Simulation summary

Compound	Symmetry	System	Functional	Remark	Result
A15 trimolybdenum silicide	-	-	LAK	not checked against measurements	Sharvin conductance per unit area through the (001) plane 0.817 ×10¹⁵ S/m²; Sharvin conductance per unit area through the (110) plane 0.773 ×10¹⁵ S/m²; Sharvin conductance per unit area through the (111) plane 0.771 ×10¹⁵ S/m²; direction-averaged specific Sharvin conductance 0.788 ×10¹⁵ S/m²
SnAuY	P6₃mc, no. 186	r2SCAN structure	r2SCAN+SOC	-	Sharvin conductance per unit area through the (0001) plane 0.0449 ×10¹⁵ S/m²; Sharvin conductance per unit area through the (101̄0) plane 0.0662 ×10¹⁵ S/m²; Sharvin conductance per unit area through the (112̄0) plane 0.0684 ×10¹⁵ S/m²; Sharvin conductance per unit area through the (101̄1) plane 0.0632 ×10¹⁵ S/m²